## SrNiSn (P4/nmm)
DFT (r2SCAN) results
volume: 25.1 Å³ per atom